First-principles data

## bare RuAl(110) surface, ordered monolayer of the phosphonic acid C4H11O3P (R-PO(OH)2 → RPO3H* + ½ H2, R = butyl), 3.99 molecules per square nanometre, with 1 in the computational cell
rev-vdW-DF2 results
remark: not checked against measurements; r2SCAN+rVV10's magnetism here may be an artefact
reaction energy per molecule (from the uncoated surface and the gas, negative if favourable): -2.22 eV
reaction energy per area (from the uncoated surface and the gas, negative if favourable): -8.8 eV/nm²
work function of the uncoated surface: 4.95 eV

## clean Al(111), ordered monolayer of the carboxylic acid C8H8O2 (R-COOH → RCOO* + ½ H2, R = benzyl), 4.84 molecules per square nanometre, with 2 in the computational cell
optB88-vdW on rev-vdW-DF2 geometries results
remark: not checked against measurements; a thicker slab binds a little more weakly
reaction energy per molecule (from the uncoated surface and the gas, negative if favourable): -2.38 eV

## clean Co(0001), ordered monolayer of the carboxylic acid C8H8O2 (R-COOH → RCOO* + ½ H2, R = benzyl), 3.81 molecules per square nanometre, with 2 in the computational cell
rev-vdW-DF2 results
remark: not checked against measurements
reaction energy per molecule (from the uncoated surface and the gas, negative if favourable): -1.50 eV
reaction energy per area (from the uncoated surface and the gas, negative if favourable): -5.7 eV/nm²
work function of the uncoated surface: 5.23 eV

## bare TiC(100) surface, ordered monolayer of the thiol C12H26S (R-SH → RS* + ½ H2, R = dodecyl), 3.57 molecules per square nanometre, with 1 in the computational cell
BEEF-vdW on rev-vdW-DF2 geometries results
remark: not checked against measurements
reaction energy per molecule (from the uncoated surface and the gas, negative if favourable): -1.22 eV
work function of the uncoated surface: 4.66 eV

## bare WC(0001), ending in W, ordered monolayer of the carboxylic acid C11H5F17O2 (R-COOH → RCOO* + ½ H2, R = 1H,1H,2H,2H-perfluorodecyl), 2.28 molecules per nm², 1 per cell
optB88-vdW on rev-vdW-DF2 geometries results
remark: not checked against measurements; a carboxylate has bent over, and binds through its carbon too
reaction energy per molecule (from the uncoated surface and the gas, negative if favourable): -2.83 eV

## adsorbate-free monoclinic ZrO$_2$(001) surface, ordered monolayer of the thiol C8H18S (R-SH → RS* + H*, R = octyl, H* on a surface anion), 2.48 molecules per square nanometre, with 2 in the computational cell
optB88-vdW on rev-vdW-DF2 geometries results
remark: not checked against measurements; the surface may rebuild to a lower form; includes a rearrangement of the surface
reaction energy per molecule (from the uncoated surface and the gas, negative if favourable): -2.26 eV

## clean Ag(111), ordered monolayer of the phosphonic acid C6H7O3P (R-PO(OH)2 → RPO3* + H2, R = phenyl), 3.97 molecules per square nanometre, with 2 in the computational cell
r²SCAN+rVV10 on rev-vdW-DF2 geometries results
remark: not checked against measurements
reaction energy per molecule (from the uncoated surface and the gas, negative if favourable): -0.38 eV
work function of the uncoated surface: 4.55 eV

## bare hexagonal La2O3(0001), ordered monolayer of the phosphonic acid C10H6F17O3P (R-PO(OH)2 → RPO3H* + H*, R = 1H,1H,2H,2H-perfluorodecyl, H* on a surface anion), 2.49 molecules per nm², 1 per cell
r²SCAN+rVV10 on rev-vdW-DF2 geometries results
remark: not checked against measurements; protons moved, so the layer isn't quite the equation's product; includes a rearrangement of the surface
reaction energy per molecule (from the uncoated surface and the gas, negative if favourable): -4.70 eV

## bare Au(111), ordered monolayer of the alcohol C12H26O (R-OH → RO* + ½ H2, R = dodecyl), 5.49 molecules per nm², 2 per cell
BEEF-vdW on rev-vdW-DF2 geometries results
remark: not checked against measurements; without the herringbone reconstruction
reaction energy per molecule (from the uncoated surface and the gas, negative if favourable): 0.51 eV
work function of the uncoated surface: 5.37 eV

## clean Ir(111), ordered monolayer of the thiol C6H5F9S (R-SH → RS* + ½ H2, R = 1H,1H,2H,2H-perfluorohexyl), 3.14 molecules per square nanometre, with 2 in the computational cell
optB88-vdW on rev-vdW-DF2 geometries results
remark: not checked against measurements; a thicker slab probably binds a little more strongly
reaction energy per molecule (from the uncoated surface and the gas, negative if favourable): -2.35 eV

## bare anatase TiO2(101), ordered monolayer of the phosphonic acid C12H24F3O3P (R-PO(OH)2 → RPO3H* + H*, R = 12,12,12-trifluorododecyl, H* on a surface anion), 3.45 molecules per nm², 2 per cell
r²SCAN+rVV10 on rev-vdW-DF2 geometries results
remark: not checked against measurements
reaction energy per molecule (from the uncoated surface and the gas, negative if favourable): -3.33 eV

## hydroxylated rutile SnO2(110), with 4.7 terminal OH and 4.7 bridging OH per nm², ordered monolayer of the silanetriol C10H7F17O3Si (O-H* + R-Si(OH)3 → O-Si(OH)2R* + H2O, R = 1H,1H,2H,2H-perfluorodecyl), 2.33 molecules per nm², 1 per cell
BEEF-vdW on rev-vdW-DF2 geometries results
remark: not checked against measurements; sensitive to the slab's thickness; the silanes aren't cross-linked
reaction energy per molecule (from the uncoated surface and the gas, negative if favourable): -1.04 eV

## clean Ni(111), ordered monolayer of the carboxylic acid C12H24O3 (R-COOH → RCOO* + ½ H2, R = 11-hydroxyundecyl), 5.5 molecules per square nanometre, with 2 in the computational cell
optB88-vdW on rev-vdW-DF2 geometries results
remark: not checked against measurements
reaction energy per molecule (from the uncoated surface and the gas, negative if favourable): -2.30 eV

## clean Ru(0001), ordered monolayer of the carboxylic acid C8H8O2 (R-COOH → RCOO* + ½ H2, R = benzyl), 4.54 molecules per square nanometre, with 2 in the computational cell
r²SCAN+rVV10 on rev-vdW-DF2 geometries results
remark: not checked against measurements
reaction energy per molecule (from the uncoated surface and the gas, negative if favourable): -1.89 eV
work function of the uncoated surface: 5.16 eV

## bare W(110), ordered monolayer of the carboxylic acid C12H22O2 (R-COOH → RCOO* + ½ H2, R = undec-10-enyl), 4.72 molecules per nm², 1 per cell
rev-vdW-DF2 results
remark: not checked against measurements; a carboxylate has bent over, and binds through its carbon too
reaction energy per molecule (from the uncoated surface and the gas, negative if favourable): -3.04 eV
reaction energy per area (from the uncoated surface and the gas, negative if favourable): -14.3 eV/nm²

## bare GaN(10-10), ordered monolayer of the thiol C6H5F9S (R-SH → RS* + H*, R = 1H,1H,2H,2H-perfluorohexyl, H* on a surface anion), 3.04 molecules per nm², 1 per cell
rev-vdW-DF2 results
remark: not checked against measurements
reaction energy per molecule (from the uncoated surface and the gas, negative if favourable): -3.12 eV
reaction energy per area (from the uncoated surface and the gas, negative if favourable): -9.5 eV/nm²